Calculated properties

Compound	System	Functional	Remark	Standard deviation over atoms of the initial-state Ga 2p shift [eV]
a-SiO2-coated a-InGaZnO4 (model structure 2)	mean line of the regular Ga atoms inside the amorphous InGaZnO4 in a stack	PBEsol on HSE06 geometries	one small model of the interface	0.17
amorphous HfO2 on amorphous InGaZn4O7	mean line of the regular Ga atoms inside the amorphous InGaZn4O7 in a stack	PBEsol on HSE06 geometries	one small model of the interface	0.18